First-principles data

Cu substituting for Cd in CdHg3S4 (space group I-42m) (1 in 4) was studied in HSE06, where its theoretical width of the largest electronic gap close to E_F equals 0.626 eV and its theoretical energy separation between the highest filled and lowest empty states equals 0.000 eV.
Within PBEsol, Fe₆NiPtB₈ (space group C2) is found to have a mass density of 8.599 g/cc, a mean NN distance of 1.965 Å, a lattice parameter a of 4.192 Å, a cell parameter along the b axis of 14.85 Å, a cell length c of 4.190 Å and a lattice angle β of the conventional cell of 90.22 °.
Within r2SCAN+SOC, the (100) facet of VPt₂Pd₆ (space group Fmmm) (5.8 Å thick film) is found to have a theoretical VBM–CBM gap of 0.00 eV.
TiIrGa₅ (space group P4/mmm) was studied in PET-OMat-S (machine-learned potential), where its incompressibility equals 104 GPa.
Within PBEsol, Sr₂MnBiO₆ (space group C2/m) is found to have a formation enthalpy of -2.10 eV/atom.
Within SevenNet-0 (machine-learned potential), a neutral bismuth-on-tellurium antisite defect (Bi(Te)) (site 1 of 2) in Y₄BiTe₃ (space group I4/mmm) (40-atom host supercell, chemical potentials taken from the elemental phases) is found to have a formation enthalpy of 0.87 eV.
Within HSE06, ordered Sn₀.₁₂₅Ge₀.₇₅Si₀.₁₂₅ (space group Pm) is found to have a theoretical width of the largest electronic gap close to E_F of 0.350 eV and a theoretical energy separation between the highest filled and lowest empty states of 0.350 eV.
Within r2SCAN+D3(BJ)+SOC, NaPoSe₂ (space group I4₁/amd) (remark: doubtful: it includes the strain energy of another functional's geometry) is found to have a formation enthalpy of -0.61 eV/atom.
Within LDA, a neutral In vacancy (next to 1 In and 3 Te) in InGaSTe (space group Pm) (32-atom cell) (remark: doubtful: the moment doesn't fit the electron count, so bands are partly filled on this k-mesh) is found to have a M_tot per cell of 0.828 μB and a largest single-site spin moment (m_max) of 0.225 μB.
Within LDA, the (100) facet of BaCaGe (space group Pnma) (17.0 Å thick film) (remark: doubtful: it includes the strain energy of another functional's geometry) is found to have a surface energy σ of 0.91 J/m^2.
A neutral Co-on-Pd antisite in FeCoPdNi (space group P4mm) (32-atom cell) was studied in PBEsol, where its density of electronic states g(E) within roughly 0.4 eV on either side of the Fermi level equals 1.036 states/eV per atom, its DOS spin polarization near E_F equals -66.26 %, its M_tot per cell equals 46.01 μB and its largest single-site spin moment (m_max) equals 2.794 μB.
Within PET-OMat-S (machine-learned potential), the (100) facet of ordered Ba₀.₅Ca₀.₅ (space group P4/nmm) (11.7 Å thick film) is found to have a surface energy σ of 0.31 J/m^2.
PdAl₃ (space group Pnma) was studied in AM05, where its density of electronic states g(E) within roughly 0.4 eV on either side of the Fermi level equals 0.283 states/eV per atom.
Within HSE06, the (112̄0) facet of Ni₂AuSn₄ (space group R3̄m) (6.3 Å thick film) is found to have a theoretical VBM–CBM gap of 0.00 eV.
Within MACE-MPA-0 (machine-learned potential), the neutral oxygen self-interstitial (Oᵢ) in RuAgO₃ (space group Pmmm) (30-atom host supercell, chemical potentials taken from the elemental phases) is found to have a formation enthalpy of 0.86 eV.
Within PBEsol, Cr3MoFe2 (space group Amm2) is found to have a cell volume per atom of 11.8 Å^3/atom.
K2Rb2CdP2 (space group R3m) was studied in PBEsol, where its longitudinal sound speed in the polycrystalline material equals 3.147 km s⁻¹, its transverse wave speed c_T in a polycrystalline solid equals 1.680 km s⁻¹ and its θ_D from elastic constants equals 167.4 K.
Within HSE06, the (110) facet of MnCo₂Ga₃ (space group P4/mmm) (3.9 Å thick film) (remark: doubtful) is found to have a WF of 4.19 eV.
Yttrium replacing tantalum (Y(Ta)) in β-tantalum heminitride (1 in every 18 substituted) was studied in LDA, where its density of electronic states g(E) within roughly 0.4 eV on either side of the Fermi level equals 0.313 states/eV per atom.
Ba₂PbPdO₄ (space group I4/mmm) was studied in MACE-MPA-0 (machine-learned potential), where its cell volume per atom equals 18.2 Å^3/atom.
The (010) surface of GdFeC2 (space group Amm2) (13.5 Å film) was studied in PBEsol (remark: doubtful), where its surface energy σ equals 2.53 J/m^2.
TaNi (space group P4/mmm) was studied in BEEF-vdW, where its density of electronic states g(E) within roughly 0.4 eV on either side of the Fermi level equals 0.925 states/eV per atom.
Within r2SCAN+rVV10, the (112̄0) facet of RuCo₂Ag (space group P3m1) (3.9 Å thick film) is found to have a density of electronic states g(E) within roughly 0.2 eV on either side of the Fermi level of 0.739 states/eV per atom, a DOS spin polarization near E_F of -49.37 % and a largest single-site spin moment (m_max) of 2.194 μB.
Within r2SCAN, Ni substituting for Zn in Ir3ZnGa2 (space group P4/mmm) (1 in 4) is found to have a density of electronic states g(E) within roughly 0.4 eV on either side of the Fermi level of 0.253 states/eV per atom, a DOS spin polarization near E_F of -19.32 %, a M_tot per cell of 1.615 μB and a largest single-site spin moment (m_max) of 1.050 μB.